At the r2SCAN level, Ba3SrRh2O9 [P-3m1] shows a heat of formation of -2.07 eV/atom. At the r2SCAN level, CaPd4In6 [P-6m2] shows a color coordinate L* of 87, an a* value of -2, a b* (CIELAB color) of 12 and a chroma C* of 12. According to r2SCAN, ScIrGa$_5$ [P4/mmm, no. 123] has a Sc 3d partial density of states at the Fermi level per eV per Sc atom of 0.44, an Ir 5d partial density of states at the Fermi level per eV per Ir atom of 0.32, a Ga 4s partial density of states at the Fermi level per eV per Ga atom of 0.049 and a Ga 4p partial density of states at the Fermi level per eV per Ga atom of 0.19. At the r2SCAN level, Hf$_2$RuAu$_3$ [P4mm, no. 99] shows a worst-axis ρ$_{0λ}$ of 33.9 ×10⁻¹⁶ Ω m².